Calculated properties

formula  symmetry  system  method  remark  result  lab value
orthorhombic strontium orthosilicate  Fddd  -  DFT (r2SCAN)  -  lattice constant a 6.413 Å; lattice constant b 10.21 Å; lattice constant c 12.98 Å; density 4.181 g/cm³; mean distance to the nearest neighbour 1.885 Å; mean distance from Si to its 4 nearest neighbours 1.646 Å  Sr2SiO4 (phase not stated): density = 4.506 g/cm³
monoclinic Ca2PtAu  P21/m  (110) facet, t_film = 10.2 Å  hybrid DFT (HSE06)  -  density of states within about 0.2 eV of the Fermi level 0.296 states/eV per atom  -
NbCu2Al  P4/mmm  -  DFT (PBEsol)  -  computed band gap 0.00 eV  -
monoclinic InGa3Al3As7  Cm  neutral vacancy on the As sublattice (V_{As}) (site 3 of 7), 42-atom host supercell  DFT-LDA  -  computed gap between filled and empty levels 0.000 eV  -
tetragonal FeAl2B2  P4/mbm  neutral vacancy on the Al sublattice (V_{Al}), 40 atoms per supercell, pure elements as reference  SevenNet-l3i5 (machine-learned potential)  -  formation energy 1.71 eV  -
monoclinic SrLa2Ag2Al7  C2/m  In dopant on an Ag site (In_{Ag}), 1 of 6 replaced  hybrid DFT (HSE06)  -  substitution energy 0.16 eV  -
trigonal ordered Hf0.25Zr0.75P  P3m1  neutral vacancy on the P sublattice (V_{P}) (site 3 of 4), 32 atoms per supercell, pure elements as reference  DFT (PBEsol)  -  formation energy 3.96 eV  -
gamma-manganese dioxide  C2/m  (001) facet, t_film = 6.0 Å  hybrid DFT (HSE06)  not the ground state  electron affinity 6.79 eV  MnO2 (β, P42/mnm): electron affinity = 5.29 eV (pyrolytic, n-type, high vacuum after heat treatment)
orthorhombic Y2ScAu  Imm2  (100) facet, t_film = 3.6 Å  DFT (PBEsol)  -  density of states within about 0.2 eV of the Fermi level 1.840 states/eV per atom  -
yttrium(III) oxide  -  (001) surface slab, about 13 Å thick, with gadolinium in place of the outermost yttrium  DFT (r2SCAN)  -  largest spin moment on one atom 6.851 μB  -
monoclinic Rb2AgCl7  C2/m  (100) facet, t_film = 10.0 Å  hybrid DFT (HSE06)  -  mean distance to the nearest neighbour 2.487 Å; distance between the film's outermost nuclei 10.53 Å; shortest distance between two atoms 2.162 Å  -
delafossite copper(I) aluminate  R-3m  Co dopant on an Al site (Co_{Al}), 1 of 16 replaced  hybrid DFT (HSE06)  doubtful: it includes the strain energy of another functional's geometry  substitution energy 4.24 eV  -
tetragonal Co2ZrSi2  I4/mmm  Cd dopant on a Co site (Cd_{Co}), 25% Cd doping  DFT (r2SCAN)  -  density of states within about 0.4 eV of the Fermi level 0.549 states/eV per atom  -
Rh3Pt  P4/mmm  -  DFT (r2SCAN)  -  volume 14.2 Å³ per atom  -
La6IrP2Se3  P-1  neutral H interstitial, 36-atom cell  hybrid DFT (HSE06)  -  density of states within about 0.4 eV of the Fermi level 0.402 states/eV per atom  -
orthorhombic Ba2CdAsBi  Cmc21  (110) facet, t_film = 4.6 Å  DFT-LDA  -  computed band gap 0.85 eV  -
orthorhombic Ir2NiCu2Al3  Cmm2  neutral Ir-on-Cu antisite (Ir_{Cu}), 32 atoms per supercell, pure elements as reference  SevenNet-l3i5 (machine-learned potential)  -  formation energy 0.12 eV  -
tetragonal K2MnCl4Br2  I4/mmm  (101) facet, t_film = 22.6 Å  PET-OMat-S (machine-learned potential)  -  surface energy 0.03 J/m²  -
MnFe4PtNi4  P4mm  (110) surface, 3.6 Å film  DFT (r2SCAN)  -  work function 4.57 eV  -
tetragonal ZrV2Ga4  I4/mmm  Sc dopant on a Zr site (Sc_{Zr}), 1 of 4 replaced  hybrid DFT (HSE06)  -  density of states within about 0.4 eV of the Fermi level 0.317 states/eV per atom  -
famatinite-type Cu3SbSe4  -  Ti dopant on a Sb site (Ti_{Sb}), 1 of 4 replaced  AM05  -  density of states within about 0.4 eV of the Fermi level 0.435 states/eV per atom  -
orthorhombic MnNi5  Cmmm  (100) facet, t_film = 7.0 Å  vdW-DF-cx  -  work function 4.59 eV  -
hexagonal AuInBi  P63mc  (11-20) facet, t_film = 9.0 Å  hybrid DFT (HSE06)  -  computed band gap 0.00 eV  -
trigonal MgCd2Se3  P-3m1  (10-10) facet, t_film = 3.4 Å  hybrid DFT (HSE06)  -  ionization energy 5.76 eV  -